Computed values

HfZrO4 [Cmmm, #65], point defect Au_i, chemical potentials referenced to the elemental phases; DFT-HSE06 (remark: a lower state may be missing; an unsure finite-size correction; not checked against measurements); defect formation energy at the valence band maximum (q = +5): -2.90 eV
cubic La2O3 [Ia-3], interstitial P, in the growth that favours it most, with chemical potentials relative to the elements of -0.62 eV for P; r2SCAN with HSE06 band edges (remark: a lower state may be missing; an unsure finite-size correction; not checked against measurements); defect formation energy at the valence band maximum (q = +5): -11.07 eV; defect formation energy at the valence band maximum (q = +4): -7.87 eV